First-principles data

When an Au-on-Hg substitution (site 1 of 3) in Cd3Hg3STe5 [Cm, monoclinic] (1/9 substitution) is calculated with GGA-PBEsol, the ΔE_sub is 0.80 eV.
We ran MACE-MPA-0 (machine-learned potential) on an Al-on-As substitution in ThCr2Si2-type As2BaRh2 (1/10 substitution) and found that its ΔE_sub is 0.38 eV.